Calculated properties

tetragonal FeAg$_2$GeS$_4$ in I$\bar{4}$, no. 82 by r2SCAN → number of electrons in occupied 4d states per Ag atom 9.8, occupied Ag 4d band centre relative to the VBM -3.64 eV, number of electrons in occupied 3d states per Fe atom 6.4, occupied Fe 3d band centre relative to the VBM -3.09 eV, number of electrons in occupied 4s states per Ge atom 1.2, occupied Ge 4s band centre relative to the VBM -10.88 eV
monoclinic Au$_2$Pt$_3$Pd$_4$ in C2/m, no. 12 by r2SCAN → number of electrons in occupied 4d states per Pd atom 9.3, mean energy of the filled palladium 4d states measured from the Fermi level -2.53 eV, number of electrons in occupied 5d states per Pt atom 9.0, mean energy of the filled platinum 5d states measured from the Fermi level -2.74 eV, number of electrons in occupied 5d states per Au atom 9.7, mean energy of the filled gold 5d states measured from the Fermi level -4.23 eV
triclinic O$_2$Pd$_2$H$_3$F$_{12}$ in P$\bar{1}$, no. 2 by r²SCAN+rVV10 → number of electrons in occupied 4d states per Pd atom 7.5, occupied Pd 4d band centre relative to the VBM -3.46 eV, number of electrons in occupied 2p states per O atom 3.4, occupied O 2p band centre relative to the VBM -6.93 eV, number of electrons in occupied 1s states per H atom 0.3, occupied H 1s band centre relative to the VBM -7.41 eV
cubic SnYBa$_2$O$_6$ in Fm$\bar{3}$m, no. 225 by r2SCAN → number of electrons in occupied 5p states per Ba atom 5.9, mean energy of the filled barium 5p states measured from the Fermi level -10.68 eV, number of electrons in occupied 4d states per Y atom 1.4, mean energy of the filled yttrium 4d states measured from the Fermi level -2.06 eV, number of electrons in occupied 5s states per Sn atom 0.6, mean energy of the filled tin 5s states measured from the Fermi level -5.57 eV
hexagonal AgCuSr in P$\bar{6}$m2, no. 187 by r2SCAN → number of electrons in occupied 3d states per Cu atom 9.9, mean energy of the filled copper 3d states measured from the Fermi level -2.66 eV, number of electrons in occupied 4d states per Ag atom 9.9, mean energy of the filled silver 4d states measured from the Fermi level -5.24 eV
orthorhombic Pd$_3$Rh$_3$V$_2$ in Pmmm, no. 47 by r2SCAN → number of electrons in occupied 3d states per V atom 3.7, mean energy of the filled vanadium 3d states measured from the Fermi level -2.24 eV, number of electrons in occupied 4d states per Rh atom 8.2, mean energy of the filled rhodium 4d states measured from the Fermi level -2.90 eV, number of electrons in occupied 4d states per Pd atom 9.2, mean energy of the filled palladium 4d states measured from the Fermi level -3.60 eV
monoclinic PdNi$_2$Ge$_2$ in Pm, no. 6 by r2SCAN → number of electrons in occupied 3d states per Ni atom 8.9, mean energy of the filled nickel 3d states measured from the Fermi level -2.21 eV, number of electrons in occupied 4d states per Pd atom 9.3, mean energy of the filled palladium 4d states measured from the Fermi level -3.80 eV, number of electrons in occupied 4s states per Ge atom 1.5, mean energy of the filled germanium 4s states measured from the Fermi level -9.46 eV
orthorhombic Au$_2$LaSb in Pmmn, no. 59 by r2SCAN → number of electrons in occupied 5s states per Sb atom 1.7, mean energy of the filled antimony 5s states measured from the Fermi level -9.70 eV, number of electrons in occupied 5p states per Sb atom 3.6, mean energy of the filled antimony 5p states measured from the Fermi level -3.47 eV